DFT results

Within GGA-PBEsol, HfTiNbAu (P4mm, tetragonal) is found to have a bulk modulus B0 of 151 GPa.
TaZr3CN3 (Pmm2, orthorhombic) was studied in r²SCAN, where its formation enthalpy equals -1.6 eV per atom.
Within r2SCAN+rVV10, H6O2ICl (R3m, rhombohedral) (biaxially strained by -3% in the (0001) plane, cell otherwise fixed) is found to have a strain energy per atom of 5.211 meV atom⁻¹ and a half-trace of the in-plane stress tensor (compression negative) of -1.799 GPa.
Within PET-OMat-S (machine-learned potential), Lu4Au3Li (P4/mmm) (on the lattice of Y4Au3Li) is found to have a lowest optical phonon frequency at Γ (imaginary shown as negative) of 24.23 cm⁻¹.
Zn3Al3SbAs2Se3 (Cm, monoclinic) was studied in GGA-PBEsol, where its conduction-band effective mass equals 0.11 m_e.
Within r²SCAN, ZnIn6SiN8 (P-42m, tetragonal) (remark: doubtful: the gap is so narrow that the bands may be inverted) is found to have a conduction-band effective mass of 0.04 m_e.
Measurements on LaPO4 (P21/c) find a static permittivity of 11.1 (ceramic, microwave frequency). Within r2SCAN+D3(BJ)-ATM, LaPO4 (I41/a, tetragonal) is found to have a static k value of 16.
Within r²SCAN, In3Al2P5 (Imm2, orthorhombic) is found to have a lowest optical phonon frequency at Γ (imaginary shown as negative) of 62.06 cm⁻¹, a Tr(κL)/3 at 300 K of 27.09 W/m·K and a directionally averaged lattice thermal conductivity at 300 K without isotope scattering of 27.16 W/m·K.
Ba2HgTe2F2 (P-4m2, tetragonal) was studied in HLE17, where its hole effective mass (harmonic mean over directions) equals 0.824 m_e.
Within HSE12s+SOC, Hf3C2N (P-3m1, trigonal) is found to have a density of electronic states g(E) within roughly 0.2 eV on either side of the Fermi level of 0.127 states/eV per atom.
Experiment gives unstrained ZrS3 (ZrSe3 type, P21/m) a smallest direct gap of 2.57 eV (single crystal, E perpendicular to b, optical absorption). Within HISS+SOC, ZrS3 (P21/m, monoclinic) (under uniaxial strain of -3% in the [010] direction) is found to have a calculated minimum direct band gap of 2.185 eV.
Within SevenNet-l3i5 (machine-learned potential), Hf2Mn3Fe (R-3m, rhombohedral) is found to have a cell volume per atom of 14 Å³ per atom.
Zr2S3Te (P3m1) (-0.5% biaxial strain in the (0001) plane) was studied in HSE, where its density of electronic states g(E) within roughly 0.2 eV on either side of the Fermi level equals 0.159 states/eV per atom.
Within GGA-PBEsol, K2NaInF6 (I4/m, tetragonal) is found to have a crystal density of 3.514 g cm⁻³, a mean nearest-neighbour (NN) spacing of 2.226 Å, a length of lattice vector a of 5.992 Å, a c of 8.686 Å and an average distance from the K site to its 12 nearest neighbors of 3.036 Å.
Within GGA-PBEsol, IrRh3P4S4 (R3, rhombohedral) is found to have a static k value of 20.
NaLiZrSe3 (C2/m) was studied in HSE, where its calculated electronic band gap equals 1.9 eV.
VTaCSe2 (P3m1) was studied in HSE06+D3(BJ) (remark: without LO-TO splitting), where its highest Γ-point phonon frequency equals 632 cm⁻¹.
LaNiAl (P4/nmm) was studied in WC, where its density of electronic states g(E) within roughly 0.2 eV on either side of the Fermi level equals 0.671 states/eV per atom.
Within r²SCAN, Ru3NbN4 (Pm-3m, cubic) is found to have a density of electronic states g(E) within roughly 0.2 eV on either side of the Fermi level of 0.655 states/eV per atom and a spin polarization ratio near the Fermi energy of -61.52 %.
Within r²SCAN, Ta2VN3 (Cm, monoclinic) is found to have a cell volume per atom of 10 Å³ per atom.
Ta5V (Cmmm) (+1.5% biaxial strain in the (010) plane) was studied in r2SCAN+SOC, where its density of electronic states g(E) within roughly 0.2 eV on either side of the Fermi level equals 1.418 states/eV per atom.
Within r²SCAN, MgCd5S3Se3 (P3m1, trigonal) is found to have a calculated minimum direct band gap of 1.403 eV.
Sb2Se5 (Fdd2) was studied in HSE, where its calculated electronic band gap equals 1.9 eV.
Within GGA-PBEsol, Ca2In4S7O (R3m) (remark: doubtful) is found to have a mean high-frequency relative permittivity of 6.136 and a mean long-wavelength refractive index of 2.477.